PuRu3C (space group Pm-3m) by r²SCAN → reflectivity (450 nm) 46 %, reflectivity (550 nm) 53 %, reflectivity (633 nm) 54 %, reflectivity (650 nm) 53 %
Y6CSe2S3 (space group C2/m) by r²SCAN → reflectivity (450 nm) 17 %, reflectivity (550 nm) 19 %, reflectivity (633 nm) 49 %, reflectivity (650 nm) 53 %
Ca2Cu3Zn4 (space group Fmmm) by r²SCAN → reflectivity (450 nm) 70 %, reflectivity (550 nm) 70 %, reflectivity (633 nm) 70 %, reflectivity (650 nm) 70 %
Mg4Pt2Cu (space group R-3m) by r²SCAN → reflectivity (450 nm) 62 %, reflectivity (550 nm) 71 %, reflectivity (633 nm) 76 %, reflectivity (650 nm) 76 %